DFT results

[r2SCAN] B4 Mn1 (space group Immm), (001) face, terminated by 2 B, with Mn beneath: sphere-integrated magnetisation of the outermost manganese atoms = 1.54 Bohr magnetons
[r²SCAN+U] F2 Fe1 O4 P1 Sr1 (space group P21/c), (001) face, O-terminated, with O (out of SrPO), F, SrP (out of SrPO) and O2F beneath: sphere-integrated magnetisation of the outermost iron atoms = 3.94 Bohr magnetons
[r2SCAN] B3 C2 Nb4 (space group Cmcm), (010) face, NbC-terminated, with NbC and Nb beneath: outward relaxation of surface C atoms relative to the slab center = -0.01 angstrom, outward relaxation of surface Nb atoms relative to the slab center = -0.11 angstrom
[r2SCAN] Sr2CaIrO6 (space group P21/c), (10-1) surface, ending in O over O and O: offset of occupied surface levels above the VB edge = 0.17 eV, average surface stress (fxx + fyy)/2 (positive in tension) = 0.2 N/m
[r2SCAN] Ca2Pd5Cu2In (space group P4/mbm): calculated E_gap = 0.00 eV
[r2SCAN] Ni1 P1 Ta1 (space group Pnma), (100) face, Ta-terminated, with Ni beneath: surface energy per unit area = 2.47 J/m^2
[r2SCAN] Eu1 Mo2 O8 Tl1 (space group P4/nnc), (201) face, terminated by O (out of Mo2O2), with Tl (out of TlEu), O, half a plane of Mo2O2, O, O, Eu (out of TlEu), O, O, O, Mo2O (out of Mo2O2) and O beneath, from the bulk band edges: VBM depth below vacuum = 7.43 eV
[r²SCAN with HSE06 band edges] pyrite-type SiN2, O substituting for N (ON): zero-phonon line (ZPL) for electron capture at q = 0 = 4.15 eV, relaxation energy E_rel (electron capture, initial charge 0) = 1.18 eV, average phonon energy ⟨ħω⟩ for electron trapping at a defect of charge 0 = 95 meV, HR factor S, lower limit (e⁻ capture, charge state 0) = 12.3, classical activation energy for non-radiative electron capture by a centre of charge 0 = 1.87 eV, Eem (radiative e⁻ capture, initial charge 0) = 2.97 eV
[r2SCAN] Au1 Si3 Sr1 (space group I4mm), (101) face, Si-terminated, with Au beneath and, on the other side, Sr-terminated, with Si beneath: mean surface excess energy per unit area = 1.00 J/m^2, average isotropic surface stress (positive = tensile) = 0.6 N/m
[r2SCAN] Ga2O3, Ni migration by the interstitial mechanism, β-phase, charge +2, unpaired electrons: 2 (remark: this method missed its lab check): migration barrier along [0 1 0] = 0.47 eV
[HSE06] Ga1 In1 O4 Zn1 (space group P2/m), Ga on the Zn site adjacent to Ga on the Zn site (GaZn–GaZn), atomically ordered alloy: net magnetic moment of the defect with charge +2 = 0 Bohr magnetons
[HSE06] cubic CdTe, Ag substituting for Cd adjacent to a vacant Te site (AgCd–VTe): metastable (0/-1) thermodynamic transition level above the valence band edge = 0.85 eV, metastable (0/-1) thermodynamic transition level below the conduction band edge = 0.67 eV